DFT results

r²SCAN+rVV10 run on C-type (bixbyite) Y2O3(111) without adsorbates, surface Y atom (bonded to 6 O; 1.0 Å below the surface's top heavy atom; one of 4 alike) finished: length of the shortest yttrium–oxygen bond = 2.20 angstrom, max. Y-O bond distance = 2.41 angstrom